Computed values

magnesium monoxide, S on the O site (S_O), charge +1, spin 1/2, about D2h symmetry, nucleus: Mg with 6 O at 2.07 to 2.18 Å, 4.73 Å from the atom with the most spin, mean of 4 alike / DD-PBE0 on HSE06 geometries (remark: the isotropic part lacks core polarization) / ²⁵Mg Fermi contact term a_iso 0.66 MHz / b(²⁵Mg) = (A∥ − a)/2 -0.14 MHz